the reaction BC* → B* + C* on Rh(111) | r²SCAN+rVV10//rev-vdW-DF2 (remark: not checked against measurements; the slab's lower magnetic state isn't used) | reaction energy (each species adsorbed separately): -0.42 eV
NH on Si-terminated NiSi2(111) | rev-vdW-DF2 (remark: this method missed its lab check) | formation energy (against NH3(g) and H2(g)): 0.39 eV
SiMe3(OH) adsorbed on hydroxylated monoclinic ZrO2(-111), with 4.5 bridging OH per nm², coverage 0.75 per nm², reacted: split into SiC3H9O (on Zr) and H (on O), 1 O-H bond opened | RPBE-D3//r²SCAN+rVV10 (remark: not checked against measurements; other products may be lower) | reactive adsorption energy from the gas (negative if exothermic): -1.50 eV
2H-aluminum nitride, Ga on the Al site (Ga_Al), uncharged | r2SCAN | on-site force constant of Ga (softest direction): 18.9 eV/Å² | on-site force constant of Ga (intermediate direction): 20.6 eV/Å² | on-site force constant of Ga (stiffest direction): 20.6 eV/Å²
bare amorphous InGaZnO4 substrate, C atom (in C9H17N2Zr; bonded to 3 H and N; one of 4 alike) of reacted ZrCp(NMe2)3 (split into C9H17N2Zr (on O and Zn) and C2H6N (on Ga)), adsorption density 0.86 nm⁻² | r²SCAN ΔSCF on r²SCAN+rVV10 geometries (remark: not checked against measurements; one small patch, and a learned potential made the glass; other products may be lower) | core-level C 1s binding-energy shift (relative to C bonded to 3 H and N in gaseous ZrCp(NMe2)3): 0.64 eV | initial-state part of the C 1s shift (relative to C bonded to 3 H and N in gaseous ZrCp(NMe2)3): 1.85 eV | final-state (screening) part of the C 1s shift (relative to C bonded to 3 H and N in gaseous ZrCp(NMe2)3): -1.21 eV
hydroxylated α-cristobalite SiO2(101) with 4.9 single silanols per nm², reaction O-AlMe2* + N2O → O-AlMe(OMe)* + N2 (oxidant's insertion; following O-H* + AlMe3 → O-AlMe2* + CH4; the grafted Al is bonded to one O and one OH of the surface), 1.63 nm² slab cell | transition-state theory on HSE06-D3(BJ)//r²SCAN+rVV10 (remark: not checked against measurements) | log10 of the rate of crossing the barrier in s⁻¹ (from the gas at 1 Torr, per free site, 100 °C): -19.5 | log10 of the rate of crossing the barrier in s⁻¹ (from the gas at 1 Torr, per free site, 200 °C): -14.7 | log10 of the rate of crossing the barrier in s⁻¹ (from the gas at 1 Torr, per free site, 300 °C): -11.5 | log10 of the rate of crossing the barrier in s⁻¹ (from the gas at 1 Torr, per free site, 400 °C): -9.2 | log10 of the rate constant of crossing the barrier in s⁻¹ (from the adsorbed state, 100 °C): -13.1 | log10 of the rate constant of crossing the barrier in s⁻¹ (from the adsorbed state, 200 °C): -7.6
Si40O40N18C10H14 model of amorphous SiOCN with 11 at.% hydrogen, reaction Si-C + NH3 → Si-NH2 + H-C of one molecule with one Si-C bond, unreacted molecule next to one representative bond, d(Si–C) = 1.84 Å, attacked Si bound to 1 O + 3 C, leaving C to 2 H + 2 Si, angles to the bond at C = 105°, 109°, 114° | r²SCAN+rVV10 (remark: the glass is a bond-switching model; other bonds change too) | Bader charge of the attacked Si: 2.87 e | Bader charge of the leaving C: -1.47 e | Bader charge of the molecule's N: -1.32 e | Bader charge of the transferred H: 0.46 e
perovskite SrTiO3 with 3 Ba for Sr in 4 formula units, lowest arrangement found, (110) film at -2% biaxial strain, space group Pmm2 | DD-PBE0 on r²SCAN+rVV10 geometries (remark: not checked against measurements; for one orientation of the dopants) | calculated band gap: 3.46 eV
Ag (Fm-3m), Mo on Ag's site at the top of the slip by 1/6[11-2] on (111) | r2SCAN (remark: not checked against measurements) | segregation energy (on the site nearest the fault plane, negative if bound): 0.018 eV | segregation energy (on the lowest site near the fault, negative if bound): 0.001 eV | change in the fault energy per 1% of sites (estimated for a dilute random solution): 1.2 mJ/m²
third transition state in the aqueous cleavage of the Si-Si bond of SiH2(SiH3)-SiH3 (a cluster model of silicon) by water (helped by ethylenediamine), 3 further explicit waters, etchant at 1 mol/L, associative path; at this point: H transfer | ωB97M-V/SMD//B3LYP-D4 | intrinsic atomic orbital charge on the central Si: 0.86 e | intrinsic atomic orbital charge on the leaving Si: -0.32 e
reaction Mo(acac)* → Mo* + acac* on Mo(110), acac: acetylacetonate | rev-vdW-DF2 (remark: this method puts whole depositions too far uphill) | reaction energy (each species adsorbed separately): -0.16 eV
CH3* on Co/Si-terminated CoSi(100) precovered with 7.7 O*/nm², simulation cell of 1.17 nm² in the surface plane | optB88-vdW//rev-vdW-DF2 (remark: the same calculation in rev-vdW-DF2 missed its lab check on clean surfaces; the surface itself rearranges; the layer rearranges into a lower form than its reference; the layer has a lower arrangement that the search missed) | adsorption energy (negative if bound): -2.57 eV | change in adsorption energy from the clean surface (positive if weaker): -0.33 eV
gaseous Al(OMe)2, name: dimethoxoaluminium | ωB97M-V without VV10//ωB97X-D3(BJ) (remark: not checked against measurements) | mean static electronic polarizability: 10.2 Å³
NbN/ZnO/NbN stack in short circuit ((0001)-oriented wurtzite film, N-terminated (111) electrodes), monodomain ferroelectric 8 cation layers thick, rocksalt-structured NbN strained to be commensurate with it, sharp interfaces | PBEsol with a finer k-mesh on r²SCAN+rVV10 geometries (remark: the same calculation in r2SCAN+rVV10 missed its lab check; an electrode reconstructed; sensitive to the k-mesh; carriers spilled into the film in r2SCAN+rVV10, so barriers and fields reflect a pinned band edge, not the interface; includes any change in the interface's bonding) | change in the electron barrier on polarization switching (pointing away from the electrode minus toward it): -0.54 eV
Al0.75Sc0.25N in the flat-layer P6_3/mmc-type hexagonal structure (planarity imposed), cation sites 6.25% occupied by Si and 2.08% vacant for charge neutrality, σ = 0, single SQS configuration, Al32Sc12Si3N48 | PBEsol (remark: not checked against measurements) | energy relative to the wurtzite phase: 97.6 meV per formula unit
free-standing (001) slab of monoclinic (P21/c) HfO2 with 12 cation layers, adsorbate-free | r²SCAN+rVV10 (remark: this method missed its lab check) | change from the bulk in the spacing between cation layers 1 and 2 (counted from the surface, mean of both faces): 1.4 % | change from the bulk in the spacing between cation layers 2 and 3 (counted from the surface, mean of both faces): 1.0 % | change from the bulk in the spacing between cation layers 3 and 4 (counted from the surface, mean of both faces): 0.4 % | change from the bulk in the spacing between cation layers 4 and 5 (counted from the surface, mean of both faces): 0.2 % | change from the bulk in the spacing between cation layers 5 and 6 (counted from the surface, mean of both faces): 0.0 % | change from the bulk in the spacing between cation layers 6 and 7 (counted from the surface, mean of both faces): 0.0 %
two-atom system of uncharged F and Ta in free space, lowest electronic state found, relative to the separated-atom limit | scalar-relativistic r²SCAN (remark: not checked against measurements; lacks spin-orbit coupling, which matters here) | interaction energy (0.8 Å apart): 161.7 eV | interaction energy (0.9 Å apart): 93.68 eV | interaction energy (1 Å apart): 53.93 eV | interaction energy (1.1 Å apart): 29.90 eV | interaction energy (1.2 Å apart): 14.91 eV | interaction energy (1.3 Å apart): 5.539 eV
polar orthorhombic (Pca21) ZrO2 with Sc on 6.25% of the cation sites and compensating vacancies on 1.56% of the O sites, epitaxially strained to the (001) plane of the polar phase at -1% biaxial strain, in its own lowest-energy orientation, single Zr30Sc2O63 SQS | LDA (remark: not checked against measurements) | shortest edge of the pseudocubic cell: 4.965 Å | middle edge of the pseudocubic cell: 5.077 Å | longest edge of the pseudocubic cell: 5.149 Å
otherwise unpassivated GaN(10-10) surface, reaction H* + H* → H2(g) (recombinative desorption) at two bonded surface atoms (Ga-H and N-H), 1.32 nm² slab cell | r²SCAN+rVV10 | H-H distance at the transition state (a bond that the reaction forms): 0.94 Å | Ga-H distance at the transition state (a bond that the reaction breaks): 1.88 Å | N-H distance at the transition state (a bond that the reaction breaks): 1.55 Å | lower bound on the transition state's imaginary frequency: 1194 cm-1
the reaction CH2CNHCH* → CH2CNHC* + H* on Ru(0001) | rev-vdW-DF2 (remark: not checked against measurements) | reaction energy (each species adsorbed separately): -0.26 eV
pristine aluminum (111) substrate, surface Al atom (bonded to 6 Al, and to Cl of the adsorbate; 0.4 Å above the adsorbate-free surface's top heavy atom) beside adsorbed atomic Cl, adsorption density 0.91 nm⁻² | PBEsol ΔSCF on r²SCAN+rVV10 geometries (remark: its lab check passed, but had no case like this) | core-level Al 2p3/2 binding energy (from the Fermi level, calibrated to one measured line): 73.02 eV | core-level Al 2p3/2 binding-energy shift (relative to the substrate's own line): 0.38 eV
amorphous In-Ga mixed oxide with a molar In-to-Ga ratio of 1:1, In atom (with a share of the trapped electrons; neighbours O at 2.11, 2.19, 2.30 and 2.46 Å; nearest metal In at 2.93 Å; 3.68 Å from the defect) at interstitial H (charge -1; as a hydroxyl; nearest metals Ga at 2.3 Å, In at 2.5 Å, In at 2.7 Å, In at 2.7 Å and In at 2.9 Å) | r2SCAN (remark: not checked against measurements; a learned potential made the glass; metals trap two of the electrons, and in HSE06 such forms are almost never as stable as charge +1; without the cell's charged background, about 0.2 eV higher per unit of positive charge; with the core hole its sign may differ) | initial-state In 1s binding-energy shift (relative to its element's mean in the defect-free film): 0.09 eV | initial-state In 1s binding-energy shift (relative to the same atom without the defect): -0.04 eV
gas-phase reaction Zr(SMe)4 → Zr(SMe)3 + SMe | PBE0-D3(BJ) | Zr-S distance to the leaving ligand in the reactant: 2.428 Å | total Wiberg-Mayer bond order to the leaving ligand: 1.07 | relaxed force constant of the bond that breaks: 188 N/m | Bader charge on the leaving ligand in the reactant: -0.53 e | electronic dissociation energy to unrelaxed fragments: 395 kJ/mol
rutile SnO2 (P42/mnm), F on O's site next to a vacancy of Sn, charge -2, spin 1/2, about C1 symmetry, nucleus: Sn with 6 O at 2.06 to 2.08 Å, 3.57 Å from the atom with the most spin | PBEsol on HSE06 geometries | net spin on the atom (in its Voronoi cell): -0.001 electrons